* tetragonal La2Co3PdAs4 (P-4m2): r2SCAN meta-GGA mean atomic volume 17.5 Å3/atom
* rhombohedral Sr3PaO6 (R-3): r2SCAN meta-GGA mean atomic volume 17.9 Å3/atom
* VRhPt14 (P4/mmm): r2SCAN meta-GGA mean atomic volume 15.1 Å3/atom
* orthorhombic Ca3Rh2As2 (Pbcm): r2SCAN meta-GGA mean atomic volume 21.0 Å3/atom
* tetragonal Ca2Rh3PdGa4 (P-4m2): r2SCAN meta-GGA mean atomic volume 18.1 Å3/atom
* monoclinic La3Zn4In2 (C2/m): r2SCAN meta-GGA mean atomic volume 25.0 Å3/atom
* monoclinic Na3Tl2NiO6 (C2/m): r²SCAN+U mean atomic volume 12.3 Å3/atom
* monoclinic FeRu2Ir3 (P21/m): r2SCAN meta-GGA mean atomic volume 13.7 Å3/atom
* orthorhombic Ca2Co2RhIr2B4 (Fmmm): r2SCAN meta-GGA mean atomic volume 13.1 Å3/atom
* trigonal PmRhTeO6 (P-31c): r2SCAN meta-GGA mean atomic volume 13.2 Å3/atom
* V6InSn (Pm-3): r2SCAN meta-GGA mean atomic volume 16.0 Å3/atom
* orthorhombic C12H8Br2MnN4 (Pnnm): r²SCAN+rVV10 mean atomic volume 13.2 Å3/atom
* TlCr(SO4)2 (C2/m): r²SCAN+U mean atomic volume 14.2 Å3/atom
* tetragonal Zr5AuIn4 (P4/mmm): r2SCAN meta-GGA mean atomic volume 21.4 Å3/atom
* rhombohedral Pu(BH4)2 (R-3m): r2SCAN meta-GGA mean atomic volume 8.4 Å3/atom
* tetragonal CePt2GaSi (P4/nmm): r2SCAN meta-GGA mean atomic volume 18.4 Å3/atom